First-principles data

1T-SiTe2
functional: rev-vdW-DF2
electronic density of states near the Fermi level (within about 0.4 eV): 0.499 states/eV per atom

Ta3Nb2VC6 (space group C2/m), neutral Nb vacancy, 36-atom cell
functional: TM
electronic density of states near the Fermi level (within about 0.4 eV): 0.343 states/eV per atom

κ-Zr9Mo4O3, tantalum on the zirconium site (14-fold site), 1 in 18
functional: r²SCAN+D3(BJ)-ATM
electronic density of states near the Fermi level (within about 0.4 eV): 0.634 states/eV per atom

SrAgCu2Sb2 (space group No. 164)
functional: GGA-PBEsol
electronic density of states near the Fermi level (within about 0.4 eV): 0.398 states/eV per atom

Au5Cu7 (space group No. 12), neutral vacancy on the gold sublattice (next to 2 Au and 10 Cu), 36-atom cell
functional: r²SCAN
electronic density of states near the Fermi level (within about 0.4 eV): 0.293 states/eV per atom

YPdZn (space group No. 157), indium on the zinc site, 1 in 9
functional: vdW-DF-cx
electronic density of states near the Fermi level (within about 0.4 eV): 0.655 states/eV per atom

Pd2In3 (space group P-3m1), Sn substituting for Pd, 25% Sn
functional: OFR2
electronic density of states near the Fermi level (within about 0.4 eV): 0.432 states/eV per atom

HfTi5C3 (space group No. 12), neutral vacancy on the carbon sublattice (site 1 of 4), 36-atom cell
functional: HSE06
electronic density of states near the Fermi level (within about 0.4 eV): 0.461 states/eV per atom

Mn2CoIn (space group No. 216), nickel on the cobalt site, 1 in 8
functional: GGA-PBEsol
remark: doubtful
electronic density of states near the Fermi level (within about 0.4 eV): 0.746 states/eV per atom
spin polarization around the Fermi energy: 11.83 %
net μ_spin per cell: 14.02 μB
largest local magnetic moment (spin contribution): 3.157 μB

ordered Sr0.75Ca0.25FeO3 (space group No. 38)
functional: HSE06
electronic density of states near the Fermi level (within about 0.4 eV): 0.072 states/eV per atom
spin polarization around the Fermi energy: 99.51 %
largest local magnetic moment (spin contribution): 3.622 μB

Ta7W5 (space group Cmmm), Mo substituting for W (next to 7 Ta and 7 W), 1 in 10
functional: BLYP
electronic density of states near the Fermi level (within about 0.4 eV): 0.823 states/eV per atom

Sc12ZnIn3 (space group No. 123)
functional: r²SCAN
electronic density of states near the Fermi level (within about 0.4 eV): 1.378 states/eV per atom

Ag4CuIn (space group No. 123), neutral vacancy on the copper sublattice, 24-atom cell
functional: r²SCAN
electronic density of states near the Fermi level (within about 0.4 eV): 0.300 states/eV per atom

MoN (space group No. 159), platinum on the molybdenum site (site 1 of 2), 1 in 24
functional: OFR2
electronic density of states near the Fermi level (within about 0.4 eV): 0.379 states/eV per atom

InGaAl10N10As2 (space group P1)
functional: TM
electronic density of states near the Fermi level (within about 0.4 eV): 0.039 states/eV per atom

MnPd5 (space group No. 38), neutral vacancy on the palladium sublattice (site 3 of 3), 36-atom cell
functional: GGA-PBEsol
electronic density of states near the Fermi level (within about 0.4 eV): 1.231 states/eV per atom
net μ_spin per cell: 0.000 μB
largest local magnetic moment (spin contribution): 3.939 μB

Mg4Bi3 (space group No. 220), neutral vacancy on the magnesium sublattice, 28-atom cell
functional: optB86b-vdW
electronic density of states near the Fermi level (within about 0.4 eV): 0.572 states/eV per atom

MnFe2Si (space group No. 225), lithium on the iron site, 1 in 16
functional: r²SCAN
remark: doubtful: the cells may be in different spin or electronic states, so their differences needn't come from the stated change
electronic density of states near the Fermi level (within about 0.4 eV): 0.532 states/eV per atom
spin polarization around the Fermi energy: 76.20 %
net μ_spin per cell: 23 μB
largest local magnetic moment (spin contribution): 3.115 μB

MgZr4InC2 (space group No. 187), zinc on the indium site, 1 in 4
functional: HISS
electronic density of states near the Fermi level (within about 0.4 eV): 0.404 states/eV per atom

ordered Mo0.5W2.5Si (space group No. 115)
functional: GGA-PBEsol
electronic density of states near the Fermi level (within about 0.4 eV): 0.441 states/eV per atom
polycrystalline shear modulus in the Voigt-Reuss-Hill approximation: 147.7 GPa
E_Hill: 379.2 GPa
frequency of the highest optical mode at Γ in the computed cell: 334.0 1/cm
enthalpy of mixing ΔH_mix from the Pm-3n end members Mo3Si and W3Si: -1.854 meV/atom
VRH Poisson's ratio: 0.283

NbMo3As6 (space group No. 8)
functional: GGA-PBEsol
electronic density of states near the Fermi level (within about 0.4 eV): 0.434 states/eV per atom

TiNi4Cu3 (space group No. 69), vanadium on the titanium site, 1 in 4
functional: BEEF-vdW
electronic density of states near the Fermi level (within about 0.4 eV): 0.668 states/eV per atom

PtSTe (space group No. 12)
functional: HSE06
electronic density of states near the Fermi level (within about 0.4 eV): 0.169 states/eV per atom

Li2WPd9 (space group No. 123)
functional: HSE06
electronic density of states near the Fermi level (within about 0.4 eV): 0.523 states/eV per atom

Ga6Al2N5As3 (space group No. 1), neutral antisite gallium on the arsenic sublattice (site 2 of 3), 32-atom cell
functional: HSE06
electronic density of states near the Fermi level (within about 0.4 eV): 0.095 states/eV per atom

Mg2Ag3In (space group Cmmm)
functional: LDA
electronic density of states near the Fermi level (within about 0.4 eV): 0.257 states/eV per atom

BaSrCa2Pt (space group P4/mmm), neutral Ca-on-Ba antisite, 30-atom cell
functional: rMS-RPBEl
electronic density of states near the Fermi level (within about 0.4 eV): 0.765 states/eV per atom

Pd3In2Sb (space group No. 63)
functional: optB86b-vdW
electronic density of states near the Fermi level (within about 0.4 eV): 0.442 states/eV per atom

TiTa3Mn8 (space group No. 156), neutral vacancy on the manganese sublattice (site 4 of 4), 36-atom cell
functional: GGA-PBEsol
electronic density of states near the Fermi level (within about 0.4 eV): 1.345 states/eV per atom
spin polarization around the Fermi energy: 0.72 %
largest local magnetic moment (spin contribution): 0.216 μB

Zr2V3Ir (space group No. 194)
functional: HSE06
electronic density of states near the Fermi level (within about 0.4 eV): 0.615 states/eV per atom

Sr2MgAu4Ge3 (space group P-4m2), neutral Au vacancy (site 3 of 3), 30-atom cell
functional: HSE06
electronic density of states near the Fermi level (within about 0.4 eV): 0.353 states/eV per atom

MgZr2N (space group No. 160), neutral oxygen in an interstitial position, 28-atom cell
functional: GGA-PBEsol
electronic density of states near the Fermi level (within about 0.4 eV): 0.589 states/eV per atom